DFT results

(0001) surface of fluorinated α-Al2O3, 10.2 F atoms/nm², reaction Al(dmae)* + 2 F* → Al vacancy + AlF2(dmae)(g) (dmae = 2-dimethylaminoethoxide) at a top Al atom (originally bonded to 3 F and 3 O), after surface restructuring, in a cell of 1.37 nm² by rev-vdW-DF2//r²SCAN+rVV10 (remark: not checked against measurements; the surface has many rebuilt forms, and lower ones may exist) → desorption energy of the etch product 5.40 eV
CuCl2(001) facet, reaction Cu(NMe2)* + Cl* → Cu vacancy + CuCl(NMe2)(g) at a top Cu atom (originally bonded to 4 Cl), A = 1.67 nm² per surface cell by RPBE//r²SCAN+rVV10 (remark: not checked against measurements; a lower magnetic state may exist; its electronic state is in doubt) → desorption energy of the etch product 0.02 eV
α-AlF3(01-12) carrying one AlF3 adspecies, reaction Al(dmae)2* + F* → AlF(dmae)2(g) (dmae = 2-dimethylaminoethoxide) at the added Al atom (originally bonded to 5 F), A = 1.92 nm² per surface cell by r²SCAN+rVV10 (remark: not checked against measurements) → desorption energy of the etch product 4.07 eV
F-terminated m-HfO2(-111) (18.3 F nm⁻²), reaction Hf(CF3COO)* + 3 F* → Hf vacancy + HfF3(CF3COO)(g) at a top Hf atom (originally bonded to 6 F; already out on the surface, 6.3 Å from its lattice site), after surface restructuring, in a cell of 1.31 nm² by r²SCAN+rVV10 (remark: not checked against measurements; the surface has many rebuilt forms, and lower ones may exist; the surface is metastable, as it has a lower form) → desorption energy of the etch product 3.21 eV
ScF3(100) at its fivefold site, reaction Sc(dmae)* + 2 F* → Sc vacancy + ScF2(dmae)(g) (dmae = 2-dimethylaminoethoxide) at a top Sc atom (originally bonded to 5 F), A = 1.62 nm² per surface cell by HSE06-D3(BJ)//r²SCAN+rVV10 (remark: not checked against measurements; includes a rearrangement of the surface; the vacancy's form may be peculiar to r2SCAN+rVV10) → desorption energy of the etch product 6.10 eV
AgCl(100) facet, reaction Ag(PMe3)* + Cl* → Ag vacancy + AgCl(PMe3)(g) at a top Ag atom (originally bonded to 4 Cl), A = 1.81 nm² per surface cell by ωB97M-V//r²SCAN+rVV10 (remark: not checked against measurements; the whole slab distorted, so it may not be the real surface) → desorption energy of the etch product 2.66 eV
GaF3(01-12) at its fivefold site, reaction Ga(CF3COO)2* + F* → Ga vacancy + GaF(CF3COO)2(g) at a top Ga atom (originally bonded to 5 F), A = 2.01 nm² per surface cell by HSE06-D3(BJ)//r²SCAN+rVV10 (remark: not checked against measurements; a state may be metastable) → desorption energy of the etch product 4.73 eV
SnF4(001), reaction SnH2* + 2 F* → Sn vacancy + SnH2F2(g) at a top Sn atom (originally bonded to 6 F), 1.65 nm² cell by HSE06-D3(BJ)//r²SCAN+rVV10 (remark: not checked against measurements; a state may be metastable) → desorption energy of the etch product 4.07 eV
clean Y2O3(111) slab with the bixbyite structure, reaction YCl3(THF)* + 3 H* (on O) → Y vacancy holding 3 H + YCl3(THF)(g) at a top Y atom (originally bonded to 5 O), A = 1.94 nm² per surface cell by ωB97M-V//r²SCAN+rVV10 (remark: not checked against measurements; a state may be metastable) → desorption energy of the etch product 7.06 eV